[CrO4]2- (solvent: water), tetrahedral, singlet; ωB97M-V/SMD//B3LYP-D4 with no outer waters; Wiberg bond index between chromium and the oxo oxygen: 1.35